Simulation summary

compound	symmetry	system	method	remark	result	experiment
InAl$_2$Ga$_3$N$_6$	Pm, No. 6	-	PET-MAD-S 1.6 (machine-learned potential)	-	Voigt–Reuss–Hill shear modulus 105.0 GPa; VRH Young's modulus 265.7 GPa; frequency of the highest optical mode at Γ in the computed cell 763.9 cm-1; E$_{mix}$ (ref. InGa$_5$N$_6$ and InAl$_5$N$_6$, both Pm) -3.961 meV/atom; VRH Poisson's ratio 0.265; theoretical Vickers hardness (H$_v$, empirical model) 15.86 GPa	-
(100) Ga$_4$AlPAs$_4$ surface	I$\bar{4}$m2, No. 119	d$_{slab}$ = 4.0 Å	MACE-MPA-0 (machine-learned potential)	-	surface energy 0.56 J m⁻²	-
(111) Be$_3$Mn surface	Pm$\bar{3}$m, No. 221	d$_{slab}$ = 9.3 Å	r2SCAN meta-GGA	-	magnetization M 0.43 μ_B/atom	-
YAl$_5$N$_6$	P2/m, No. 10	-	r2SCAN meta-GGA	-	computed electronic band gap 2.39 eV	-
In$_2$PSb	P3m1, No. 156	-	r2SCAN meta-GGA	-	a-axis lattice constant 4.397 Å; lattice constant c 14.50 Å	-
GeSiO$_4$	P2$_1$, No. 4	F substituting for O (site 1 of 4), substitution level 1/16	PBE0@PBE	doubtful	computed max. energy gap near E$_F$ 2.766 eV	-
(110) Na$_2$BrF surface	P4/mmm, No. 123	d$_{slab}$ = 8.4 Å	HSE06@PBE	-	computed lowest direct bandgap 6.045 eV	-
alpha-sodium molybdate	-	Nb substituting for Mo, substitution level 1/4	r2SCAN meta-GGA	-	computed max. energy gap near E$_F$ 4.442 eV; computed E$_{gap}$ (HOMO-LUMO) 0.000 eV	undoped Na2MoO4 (Fd-3m): optical gap = 4.57 eV (absorption edge from [F(R)hv]^2 plot, UV-Vis diffuse reflectance)
HfZrSi2O8	I-4m2	Sb substituting for Si (site 2 of 2), 1 in 6	DFT (PBEsol)	doubtful	energy of substitution 7.33 eV	-
(11$\bar{2}$0) Cu$_2$InGaO$_4$ surface	P$\bar{3}$m1, No. 164	d$_{slab}$ = 4.7 Å	DFT-LDA	-	computed electronic band gap 0.26 eV	-
(100) Zn$_2$Al$_5$ surface	C2/m, No. 12	d$_{slab}$ = 14.1 Å	DFT (PBE)	-	average DOS within approximately ±0.2 eV of the Fermi level 0.378 states/eV per atom	-
Cd$_2$HgSSe$_2$	Imm2, No. 44	-	PET-OMAD-S (machine-learned potential)	-	lowest ω$_{opt}$(Γ) (< 0 if imaginary) 27.12 cm-1	-
Ba$_2$TiSnO$_6$	Amm2, No. 38	neutral Ba-site vacancy, 30-atom supercell, elemental reference states	DFT (PBE)	doubtful: it includes the strain energy of another functional's geometry	formation energy 8.46 eV	-
(100) Co$_2$NiSi$_6$ surface	I4/mmm, No. 139	d$_{slab}$ = 7.5 Å	DFT (PBE)	doubtful: it includes the strain energy of another functional's geometry	surface energy 1.59 J m⁻²	-
Ga$_5$AlN$_6$	Cm, No. 8	neutral Ga-site vacancy (site 2 of 5), 36-atom supercell, elemental reference states	PBE+D3(BJ)	doubtful: it includes the strain energy of another functional's geometry	formation energy 7.49 eV	-
Al4P2AsSb	R3m	(11-20) surface, 4.1 Å film	PBEsol+D3(BJ)	-	electron affinity 3.72 eV	-